ordered Ta0.8Nb0.2N (P-6m2, no. 187) / GGA-PBE (remark: doubtful: it includes the strain energy of another functional's geometry) / formation energy: -1.15 eV/atom